First-principles data

r²SCAN+rVV10 on r²SCAN geometries predicts that cleavage through a sheet of Cu on Co sites in the (111) plane of CoSi2 in Fm-3m (fluorite-type structure, 2.05 Cu per nm² or 1 per 4 primitive cells of the plane, neutral cell, cut between atomic planes 1.53 Å apart, with Si outermost on both sides) (remark: not checked against measurements) has a change in the relaxed work of separation per Cu atom (its segregation energy from the crystal to the new surface, negative if it embrittles) of -0.42 eV, a relative change in the relaxed work of separation (from the pure crystal's) of -3.6 % and a relaxed work of separation (both faces together) of 3.70 J/m².